Computed values

Q: What does DFT (PBEsol) give for the W2Co (100) surface (space group I4/mcm) (thickness t = 11.8 Å)?
A: The near-Fermi-level density of states (DOS, window half-width ≈ 0.2 eV) is 0.980 states/eV per atom.

Task: estimate the SCAN+rVV10 result for the CaNi4Si2 (001) surface (space group P4_2/mnm) (thickness t = 3.6 Å).
Answer: near-Fermi-level density of states (DOS, window half-width ≈ 0.2 eV) 0.785 states/eV per atom